DFT results

r²SCAN predicts that the Mössbauer hyperfine parameters of 99Ru in AlRu2Y2 (C2/c) has a Ru IS vs. Ru metal of 0.09 mm/s, a Ru quadrupole interaction eQV_zz of -0.65 mm/s, an electric field gradient (EFG) Vzz at ruthenium nuclei of -8.35 ×10²¹ V/m² and a η of the EFG at Ru of 0.38.
r²SCAN predicts that the 99Ru Mössbauer spectrum of Sc2RuAg3 (P4/mmm) has a Ru IS vs. Ru metal of -0.04 mm/s, a Ru quadrupole interaction eQV_zz of 0.37 mm/s, an electric field gradient (EFG) Vzz at ruthenium nuclei of 4.82 ×10²¹ V/m² and a η of the EFG at Ru of 0.00.
r²SCAN gives the Mössbauer hyperfine parameters of 99Ru in RuRh3Sr8O16 (I-4) a Ru IS vs. Ru metal of -0.04 mm/s, a Ru quadrupole interaction eQV_zz of 0.06 mm/s, an electric field gradient (EFG) Vzz at ruthenium nuclei of 0.82 ×10²¹ V/m² and a η of the EFG at Ru of 0.00.
r²SCAN gives the 99Ru Mössbauer spectrum of YCoRuP2 (I-4m2) a Ru IS vs. Ru metal of -0.36 mm/s, a Ru quadrupole interaction eQV_zz of -0.06 mm/s, an electric field gradient (EFG) Vzz at ruthenium nuclei of -0.82 ×10²¹ V/m² and a η of the EFG at Ru of 0.00.
r²SCAN predicts that the Mössbauer hyperfine parameters of 99Ru in RuTaTi2 (P4/mmm) has a Ru IS vs. Ru metal of 0.05 mm/s, a Ru quadrupole interaction eQV_zz of -0.02 mm/s, an electric field gradient (EFG) Vzz at ruthenium nuclei of -0.26 ×10²¹ V/m² and a η of the EFG at Ru of 0.00.
r²SCAN predicts that the Mössbauer hyperfine parameters of 99Ru in Pd2RuLa3 (Cmmm) has a Ru IS vs. Ru metal of 0.05 mm/s, a Ru quadrupole interaction eQV_zz of -0.16 mm/s, an electric field gradient (EFG) Vzz at ruthenium nuclei of -2.04 ×10²¹ V/m² and a η of the EFG at Ru of 0.71.
r²SCAN predicts that the Mössbauer hyperfine parameters of 99Ru in RuMgLa (Cmce) has a Ru IS vs. Ru metal of -0.37 mm/s, a Ru quadrupole interaction eQV_zz of 1.18 mm/s, an electric field gradient (EFG) Vzz at ruthenium nuclei of 15.2 ×10²¹ V/m² and a η of the EFG at Ru of 0.34.
r²SCAN gives the Mössbauer hyperfine parameters of 99Ru in Rh6RuMn (P4/mmm) a Ru IS vs. Ru metal of -0.05 mm/s, a Ru quadrupole interaction eQV_zz of 0.09 mm/s, an electric field gradient (EFG) Vzz at ruthenium nuclei of 1.19 ×10²¹ V/m² and a η of the EFG at Ru of 0.47.
r²SCAN predicts that the Mössbauer hyperfine parameters of 99Ru in In3RuSc6 (P2_1/m) has a Ru IS vs. Ru metal of 0.01 mm/s, a Ru quadrupole interaction eQV_zz of -0.60 mm/s, an electric field gradient (EFG) Vzz at ruthenium nuclei of -7.78 ×10²¹ V/m² and a η of the EFG at Ru of 0.60.
r²SCAN predicts that the 99Ru Mössbauer spectrum of Sc3RuCu2 (Cmmm) has a Ru IS vs. Ru metal of 0.08 mm/s, a Ru quadrupole interaction eQV_zz of 0.14 mm/s, an electric field gradient (EFG) Vzz at ruthenium nuclei of 1.75 ×10²¹ V/m² and a η of the EFG at Ru of 0.26.
r²SCAN gives the Mössbauer hyperfine parameters of 99Ru in Ir3RuSc4 (I4/mmm) a Ru IS vs. Ru metal of -0.20 mm/s, a Ru quadrupole interaction eQV_zz of 0.05 mm/s, an electric field gradient (EFG) Vzz at ruthenium nuclei of 0.68 ×10²¹ V/m² and a η of the EFG at Ru of 0.00.
r²SCAN gives the Mössbauer hyperfine parameters of 99Ru in RuCaSi3 (I4mm) a Ru IS vs. Ru metal of -0.11 mm/s, a Ru quadrupole interaction eQV_zz of -0.28 mm/s, an electric field gradient (EFG) Vzz at ruthenium nuclei of -3.56 ×10²¹ V/m² and a η of the EFG at Ru of 0.00.
r²SCAN gives the 99Ru Mössbauer spectrum of ZrRuAl3 (Pm-3m) a Ru IS vs. Ru metal of -0.28 mm/s, a Ru quadrupole interaction eQV_zz of 0.26 mm/s, an electric field gradient (EFG) Vzz at ruthenium nuclei of 3.36 ×10²¹ V/m² and a η of the EFG at Ru of 0.00.
r²SCAN gives the 99Ru Mössbauer spectrum of GdRu2P2 (I4/mmm) a Ru IS vs. Ru metal of -0.44 mm/s, a Ru quadrupole interaction eQV_zz of 0.04 mm/s, an electric field gradient (EFG) Vzz at ruthenium nuclei of 0.49 ×10²¹ V/m² and a η of the EFG at Ru of 0.00.
r²SCAN predicts that the Mössbauer hyperfine parameters of 99Ru in Ru2EuSi2 (I4/mmm) has a Ru IS vs. Ru metal of -0.29 mm/s, a Ru quadrupole interaction eQV_zz of 0.62 mm/s, an electric field gradient (EFG) Vzz at ruthenium nuclei of 7.96 ×10²¹ V/m² and a η of the EFG at Ru of 0.00.
r²SCAN gives the Mössbauer hyperfine parameters of 99Ru in Ir3RuZr4 (I4/mmm) a Ru IS vs. Ru metal of -0.14 mm/s, a Ru quadrupole interaction eQV_zz of 0.08 mm/s, an electric field gradient (EFG) Vzz at ruthenium nuclei of 1.00 ×10²¹ V/m² and a η of the EFG at Ru of 0.00.